{"compound": "AlNbO6Pb2", "space_group": "Pmm2, no. 25", "system": "oxygen-site nitrogen (site 4 of 5), dopant: N, 16.7%", "method": "DFT (LDA)", "remark": "doubtful", "M_tot per cell [μ_B]": 0.265, "highest spin moment of any atom [μ_B]": 0.141}
{"compound": "NbTiO4", "space_group": "Cmmm", "system": "(100) surface, 13.2 Å film", "method": "DFT-PBEsol", "workfunction [eV]": 4.82}